Calculated properties

Compound; Case; Method; Remark; Mean Bader charge ⟨q_Si⟩ of its bonding partners before the recoil [e]
initially clean Si(100)-p(2×2) (asymmetric dimers) with 3.4 H/nm² added; recoil ejection of H from the surface, H knocked outward at 0° to the surface normal, no atom higher, 1 H-Si bond to the substrate, 1.18 nm² supercell at 0 K; r2SCAN; Bader's method divides the host's own bonds unreliably; 0.60